## zinc-blende gallium phosphide, vanadium dopant on a Ga site, on 1 of 27 sublattice sites
DFT (PBEsol) results
calculated largest eigenvalue gap in the neighborhood of the Fermi level: 0.476 eV
calculated HOMO-LUMO gap: 0.476 eV
experimental value: undoped GaP (zincblende, F-43m): band gap 2.25 eV (indirect)

## ilmenite-type zinc metasilicate in R-3, Rh dopant on a Si site (RhSi), on 1 of 8 sublattice sites
r2SCAN meta-GGA results
ΔE_sub: 6.87 eV

## Hf5Si3 in P6_3/mcm, K dopant on a Hf site (KHf) (15-fold site), on 1 of 20 sublattice sites
r²SCAN+rVV10 results
remark: doubtful: it includes the strain energy of another functional's geometry
ΔE_sub: 4.45 eV

## BiTeS in C2/m, (010) surface, 8.5 Å film
DFT (PBEsol) results
average distance from each atom to its closest neighbor: 2.699 Å
film thickness measured between the outermost atomic centers: 7.018 Å
shortest interatomic contact: 2.577 Å

## Pd4Te (001) in P-42_1c, slab thickness = 5.7 Å
DFT (PBEsol) results
DOS near E_F (about ±0.2 eV): 0.860 states/eV per atom

## ordered Hf0.2Zr0.8Se1.4Te0.6 in P3m1, neutral vacancy on the Se sublattice (VSe) (site 2 of 7), 45-atom simulation cell
r²SCAN+D3(BJ) results
mean radial displacement of the defect's first coordination shell (positive outward): 0.366 Å
largest displacement of a host atom: 0.390 Å

## CdHg2S3 in I-4m2, (100) surface, 8.3 Å film
WC results
conduction band minimum below the vacuum level: 4.73 eV

## PtCoIr2 (110) in P4mm, slab thickness = 3.8 Å
vdW-DF-C09 results
DOS near E_F (about ±0.2 eV): 1.617 states/eV per atom
spin polarisation near the Fermi level: -18.39 %
largest on-site spin moment: 1.580 μ_B

## BaPt2Al2 in P4/nmm, (100) surface, 11.1 Å film
DFT (PBEsol) results
surface energy per unit area: 0.96 J/m^2

## Mg2GaAl3O8 in R3m
HSE06 hybrid DFT results
calculated largest eigenvalue gap in the neighborhood of the Fermi level: 5.494 eV
calculated HOMO-LUMO gap: 5.494 eV

## ordered CaGa1.5Al0.5 in Cm
r2SCAN meta-GGA results
ΔH_f: -0.53 eV/atom

## ordered CdS0.2Se0.2Te0.6 in P1, Ga dopant on a Cd site (GaCd) (next to 1 S, 2 Se and 1 Te), on 1 of 15 sublattice sites
optPBE-vdW results
remark: doubtful: it includes the strain energy of another functional's geometry
ΔE_sub: 0.74 eV